We ran transition-state theory on r2SCAN+rVV10 on the reaction HfCpCl3 → C5H4Cl3Hf* + H* (by C-H scission; HfCpCl3 = trichloro(cyclopentadienyl)hafnium) on clean Ru(0001) surface (supercell area 1.01 nm², p_gas = 10 Pa) (remark: this method missed its lab check on sticking probabilities; the adsorbed molecule has a nearly broken bond) and found that its Arrhenius activation energy for reaction from the adsorbed state (250 °C) is 0.97 eV, its log10 of the frequency factor for reaction of the adsorbed molecule in s⁻¹ at 250 °C is 13.0 and its decadic logarithm of the rate coefficient in s⁻¹ for reaction out of the adsorbed state at 250 °C is 3.7.